First-principles data

HSE12 run on La2In in Pnma finished: computed band gap E_g = 0.00 eV
HSE06 run on Ga2Al3BSb6 in Cm finished: computed band gap E_g = 0.57 eV